DFT results

Compound & Symmetry & System & Method & Remark & Result \\
\hline
tetragonal Pt2Ni3 & I4/mmm & (101)-oriented surface, 5.3 Å thick film & DFT (r2SCAN) & - & mean distance to the nearest neighbour 2.417 Å; distance between the film's outermost nuclei 4.435 Å; shortest distance between two atoms 2.283 Å \\
orthorhombic NbIr & Pmma & Ti_Ir (site 1 of 2), site fraction 1/12 & PET-MAD-S 1.6 (machine-learned potential) & - & substitution energy 1.5 eV \\
cubic Mg4Pt4Zn3In & P-43m & - & HISS & doubtful & density of states within about 0.4 eV of the Fermi level 0.335 states/eV per atom; energy of mixing from MgPtIn and MgPtZn in the F-43m structure 20.26 meV/atom \\
Rb2HOBr & P21/m & (100) surface, 13.1 Å film & r2SCAN+D4 & doubtful: it includes the strain energy of another functional's geometry & surface energy 0.2 J/m2 \\
tetragonal Ta5W4 & I4/mmm & - & DFT (r2SCAN) & - & energy of formation -0.1 eV/atom \\
orthorhombic Ir4CuNi3 & Fmm2 & - & PET-OMat-S (machine-learned potential) & - & energy of formation 0.0 eV/atom \\
tetragonal VIr2 & I41/amd & (101)-oriented surface, 7.4 Å thick film & DFT (LDA) & - & calculated band gap 0.0 eV \\
MgYPd5As2 & P4/mmm & - & DFT (PBEsol) & - & volume 17 Å³/atom \\